| compound | symmetry | system | method | remark | result | experiment |
|---|---|---|---|---|---|---|
| InGaAsBi | #25 | on the lattice of InGaAsSb | DFT (PBEsol) | doubtful | density of states within about 0.2 eV of the Fermi level 0.069 states/eV per atom | - |
| NbMoO5 | I4mm | at 5 GPa | r2SCAN meta-GGA | - | density of states within about 0.2 eV of the Fermi level 0.270 states/eV per atom | - |
| Zr<sub>2</sub>Ti<sub>2</sub>VN<sub>5</sub> | #166 | -0.8% biaxial strain in the (0001) plane | r2SCAN+rVV10 | - | density of states within about 0.2 eV of the Fermi level 0.438 states/eV per atom | - |
| MoPt | P-6m2 | -1% biaxial strain in the (0001) plane | DFT (PBEsol) | - | density of states within about 0.2 eV of the Fermi level 0.748 states/eV per atom; mean Fermi velocity 5.783 10⁵ m/s; energy relative to the unstrained cell 5.632 meV/atom; mean in-plane stress, positive in tension -5.670 GPa | - |
| TaWCr<sub>2</sub>P<sub>4</sub> | #38 | - | r2SCAN meta-GGA | - | density of states within about 0.2 eV of the Fermi level 0.383 states/eV per atom | - |
| B2 ScAl | #221 | -1.5% biaxial strain in the (001) plane, other dimensions held | optB88-vdW | - | density of states within about 0.2 eV of the Fermi level 0.403 states/eV per atom; mean Fermi velocity 4.381 10⁵ m/s; energy relative to the unstrained cell 4.246 meV/atom; mean in-plane stress, positive in tension -2.498 GPa | - |
| CSi<sub>3</sub> | #156 | +1.2% biaxial strain in the (0001) plane | DFT (PBE) | - | density of states within about 0.2 eV of the Fermi level 0.125 states/eV per atom; energy relative to the unstrained cell 2.804 meV/atom; mean in-plane stress, positive in tension 2.645 GPa | - |
| B11 TiCu | - | - | DFT (PBE) | - | density of states within about 0.2 eV of the Fermi level 0.624 states/eV per atom; mean Fermi velocity 3.793 10⁵ m/s | - |
| VOBr | - | two-dimensional (2D) nanosheet | DFT (PBEsol) | - | density of states within about 0.2 eV of the Fermi level 0.784 states/eV per atom; spin polarisation near the Fermi level 99.68 %; largest spin moment on one atom 1.855 μB | - |
| W2NbCN2 | Pm | - | DFT (PBE) | - | density of states within about 0.2 eV of the Fermi level 0.343 states/eV per atom | - |
| AsSb | #160 | - | DFT (PBEsol) | doubtful | density of states within about 0.2 eV of the Fermi level 0.049 states/eV per atom | - |
| CuPdNiSn | #216 | - | PW91 | - | density of states within about 0.2 eV of the Fermi level 0.502 states/eV per atom; mean Fermi velocity 6.947 10⁵ m/s | - |
| Ga<sub>3</sub>P<sub>2</sub>Sb | #156 | on the lattice of Ga3As2Sb | RPBE | - | density of states within about 0.2 eV of the Fermi level 0.046 states/eV per atom | - |
| HfCu | #221 | - | AM05 | - | density of states within about 0.2 eV of the Fermi level 1.466 states/eV per atom; mean Fermi velocity 2.597 10⁵ m/s; elastic constant C12 141.2 GPa | - |
| Hf3NiSi4 | Pm | on the lattice of Ti3NiSi4 | DFT (PBEsol) | - | density of states within about 0.2 eV of the Fermi level 0.403 states/eV per atom | - |
| InGa<sub>2</sub>N<sub>2</sub>As | #8 | - | DFT (PBEsol) | - | density of states within about 0.2 eV of the Fermi level 0.050 states/eV per atom | - |
| NbMoS2Se2 | P-6m2 | - | GFN1-xTB (tight binding) | - | density of states within about 0.2 eV of the Fermi level 0.856 states/eV per atom | - |
| Ge9Sn | Imm2 | - | DFT (PBEsol) | doubtful | density of states within about 0.2 eV of the Fermi level 0.030 states/eV per atom | - |
| RuIr | P-6m2 | - | DFT (PBEsol) | - | density of states within about 0.2 eV of the Fermi level 0.909 states/eV per atom; mean Fermi velocity 5.324 10⁵ m/s | - |
| Au<sub>3</sub>Ge | #225 | at 15 GPa | revTPSS | - | density of states within about 0.2 eV of the Fermi level 0.168 states/eV per atom; mean Fermi velocity 12.44 10⁵ m/s | - |
| Sn2CGe | R3m | - | DFT (PBE) | - | density of states within about 0.2 eV of the Fermi level 0.190 states/eV per atom; mean Fermi velocity 4.487 10⁵ m/s | - |
| Pd | Fm-3m | - | r2SCAN meta-GGA | - | density of states within about 0.2 eV of the Fermi level 2.074 states/eV per atom; mean Fermi velocity 2.918 10⁵ m/s; melting point 1492 K | melting point = 1827 K (cubic) |
| B2 MgAu | - | - | revPBE | - | density of states within about 0.2 eV of the Fermi level 0.286 states/eV per atom; mean Fermi velocity 12.95 10⁵ m/s | - |
| La2AgInSb4 | P-4m2 | at 6 GPa | DFT (PBEsol) | - | density of states within about 0.2 eV of the Fermi level 0.457 states/eV per atom | - |
| TiMoN | #109 | -1.6% biaxial strain in the (001) plane | DFT (PBE) | - | density of states within about 0.2 eV of the Fermi level 0.892 states/eV per atom; energy relative to the unstrained cell 8.322 meV/atom; mean in-plane stress, positive in tension -6.815 GPa | - |
| WSe<sub>3</sub> | #129 | - | PW91 | doubtful | density of states within about 0.2 eV of the Fermi level 0.208 states/eV per atom | - |
| LiPbN | P42/mmc | at 1.5 GPa | DFT (PBE) | - | density of states within about 0.2 eV of the Fermi level 0.244 states/eV per atom | - |
| V3GeSe8 | - | sheet, +1.2% biaxial strain in its plane | DFT (PBE) | doubtful | density of states within about 0.2 eV of the Fermi level 0.536 states/eV per atom; spin polarisation near the Fermi level 14.62 % | - |
| Mo<sub>3</sub>Sb<sub>2</sub> | #166 | at 3 GPa | DFT (PBE) | - | density of states within about 0.2 eV of the Fermi level 0.768 states/eV per atom | - |
| HfNbCN | #160 | +1.5% uniaxial strain along [1-100] | r2SCAN meta-GGA | - | density of states within about 0.2 eV of the Fermi level 0.329 states/eV per atom; mean Fermi velocity 6.707 10⁵ m/s; energy relative to the unstrained cell 3.466 meV/atom; uniaxial stress, positive in tension 6.583 GPa | - |
| Ga<sub>2</sub>SbI | #187 | - | DFT-LDA | - | density of states within about 0.2 eV of the Fermi level 0.425 states/eV per atom | - |
| L12 MnPt<sub>3</sub> | #221 | - | optB88-vdW | - | density of states within about 0.2 eV of the Fermi level 0.815 states/eV per atom; spin polarisation near the Fermi level 18.22 %; shear modulus (Hill average) 80.94 GPa; Young's modulus (Hill average) 215.7 GPa; elastic constant C11 282.6 GPa; elastic constant C12 181.0 GPa | - |